Calculated properties

| crystal | space group | system | functional | result |
|---|---|---|---|---|
| GeSi₃Sn₄ | No. 8 | +1.6% (001) biaxial strain | DFT-PBEsol | DOS within ~0.2 eV of EF 0.069 states/eV per atom; strain energy 4.167 meV/atom; average in-plane stress (σxx + σyy)/2 (tensile > 0) 1.592 GPa |
| PdNi5 | P-62m | on the lattice of MnNi5 | PBEsol+SOC | DOS within ~0.2 eV of EF 1.857 states/eV per atom; maximum local spin moment 0.660 μB; highest atom-resolved orbital moment mL in absolute value 0.050 μB |
| niobium molybdenum chromium nitride Nb₂MoCrN₄ | No. 187 | - | DFT (LDA) | DOS within ~0.2 eV of EF 0.445 states/eV per atom |
| CuNi₅Al₂ intermetallic | No. 139 | - | DFT-r2SCAN | DOS within ~0.2 eV of EF 0.713 states/eV per atom |
| BaCoGa6 | P4/mmm | at 5 GPa | DFT-PBEsol | DOS within ~0.2 eV of EF 0.432 states/eV per atom |
| lutetium nickel carbide LuNiC₂ | No. 129 | - | DFT-r2SCAN | DOS within ~0.2 eV of EF 0.388 states/eV per atom; GH 102.8 GPa; Hill Young's modulus EH 261.5 GPa; single-crystal elastic constant C11 311.1 GPa; single-crystal elastic constant C12 152.5 GPa; single-crystal elastic constant C13 99.42 GPa |
| Nb₄Ru₅Cu intermetallic | No. 12 | - | DFT-r2SCAN | DOS within ~0.2 eV of EF 0.488 states/eV per atom; GH 84.30 GPa; Hill Young's modulus EH 226.5 GPa; polycrystalline Poisson's ratio ν (Hill average) 0.343; longitudinal wave velocity of the polycrystalline aggregate 5.878 km s⁻¹; polycrystalline shear wave velocity 2.871 km s⁻¹ |
| NbSbTe | No. 129 | using the PuSbTe cell parameters | PBEsol+SOC | DOS within ~0.2 eV of EF 1.074 states/eV per atom |